According to r2SCAN+rVV10, a surface O atom (bonded to O and 4 La; 2.2 Å below the adsorbate-free surface's top heavy atom) beside reacted ClF3 (split into ClF (on La) and 2 × F (on La)) on bare hexagonal La2O3(0001) surface (adsorption density 0.83 nm⁻²) (remark: other products may be lower) has an O-O bond distance of 1.48 Å, a minimum O–La bond length of 2.60 Å and a longest O-La bond distance of 2.86 Å.